First-principles data

When a dilute Sn impurity in α-copper indium diselenide is calculated with r2SCAN meta-GGA (remark: it replaces In), the ΔH_sol at saturation is 0.71 eV and the solute relaxation volume is 7.1 Å³ per solute atom.
We ran r2SCAN with HSE06 band edges on the point defect F_{O} in SrAs2O6 (P-31m, No. 162) (remark: further charges may be stable) and found that its FWHM at 300 K of the luminescence from hole capture by a centre of charge -1 is 0.78 eV.
When Dy vacancy in Dy2O3 (P-3m1) is calculated with HSE06 hybrid DFT (remark: further charges may be stable; 4f levels left out), the charge-state transition level (+3/+2) referenced to the VBM is 0.08 eV, the charge-state transition level (+3/+2) under the CBM is 5.67 eV, the charge-state transition level (+2/+1) referenced to the VBM is 0.77 eV, the charge-state transition level (+2/+1) under the CBM is 4.98 eV, the charge-state transition level (+1/-1) referenced to the VBM is 1.17 eV and the charge-state transition level (+1/-1) under the CBM is 4.57 eV.
We ran r2SCAN meta-GGA on a CrRh2Se4(100) slab (C2/m, No. 12) (outermost layer a half layer of Cr, subsurface 2 Se) and found that its work function φ is 4.03 eV.